{"formula": "CaAg2TiS4", "sg": "I-42m", "xc": "r2SCAN", "Bader volume averaged over Ag sites [Å^3]": 22.6, "Bader volume averaged over Ca sites [Å^3]": 15.6, "Bader volume averaged over Ti sites [Å^3]": 10.4, "Bader volume averaged over S sites [Å^3]": 30.7}
{"formula": "DyCd₃", "sg": "Cmcm", "xc": "r2SCAN", "formation enthalpy [eV per atom]": -0.33}
{"formula": "LaPt4Si12", "sg": "Im-3", "xc": "r2SCAN", "average partial charge on lanthanum by Bader partitioning [e]": 1.63, "average partial charge on platinum by Bader partitioning [e]": -1.75, "average partial charge on silicon by Bader partitioning [e]": 0.45}
{"formula": "Cs₂Pa₃UO₁₂", "sg": "R3̄m", "xc": "r2SCAN", "Bader volume averaged over Cs sites [Å^3]": 42.5, "Bader volume averaged over Pa sites [Å^3]": 15.8, "Bader volume averaged over U sites [Å^3]": 14.2, "Bader volume averaged over O sites [Å^3]": 17.8}
{"formula": "BaNiAuGa₂", "sg": "P4/nmm", "xc": "r2SCAN", "ε_2 at 3 eV excluding the intraband (Drude) term": 7.9, "ε_2 at 5 eV excluding the intraband (Drude) term": 5.6}
{"formula": "MgNiSi", "sg": "I4/mmm", "xc": "r2SCAN", "formation enthalpy [eV per atom]": -0.38}
{"formula": "Zn₃MnF₈", "sg": "Cm", "xc": "r2SCAN+U", "Bader volume averaged over Zn sites [Å^3]": 9.1, "Bader volume averaged over Mn sites [Å^3]": 10.6, "Bader volume averaged over F sites [Å^3]": 14.9}
{"formula": "Cu3(SeO3)2Br2", "sg": "C2/m", "xc": "r2SCAN+U+rVV10", "nearest-neighbour Se–O distance [angstrom]": 1.67, "nearest-neighbour Cu–O distance [angstrom]": 1.92, "nearest-neighbour Cu–Br distance [angstrom]": 2.38}